DFT results

Calculations on a surface Zn atom (bonded to H and 3 O; 1.4 Å below the adsorbate-free surface's top heavy atom) beside reacted SiH3(NiPr2) (split into C6H16NSi (on Ga and O) and H (on Zn)) on pristine am-InGaZnO₄ surface (adsorbed at an areal density of 0.86/nm²) with r2SCAN ΔSCF on r2SCAN+rVV10 geometries (remark: its lab check passed, but had no case like this; one small patch, and a learned potential made the glass; its calibration, in a metal, may not carry over; other products may be lower) yield a Zn 2p3/2 core-electron binding energy (CEBE) from the adsorbate-free substrate's vacuum level on a scale anchored to one measured line of 1026.93 eV.

With HSE06 ΔSCF on r2SCAN+rVV10 geometries, we obtain for a surface Zn atom (bonded to 3 O, and to N of the adsorbate; 0.7 Å below the adsorbate-free surface's top heavy atom) beside the adsorbed product of the step O-H* + Zr(NMe2)4 → O-Zr(NMe2)3* + HNMe2 on (0001) face of wurtzite-structure ZnO after hydroxylation, carrying 5.6 OH bridges per nm² (adsorbed at an areal density of 0.92/nm²) (remark: its lab check passed, but had no case like this; the slab has an unscreened polarization field; the slab's own field lowers the top's lines by roughly 0.2 eV against the substrate's; its calibration, in a metal, may not carry over; the product may have lower forms) a Zn 2p3/2 core-electron binding energy (CEBE) from the adsorbate-free substrate's vacuum level on a scale anchored to one measured line of 1024.10 eV.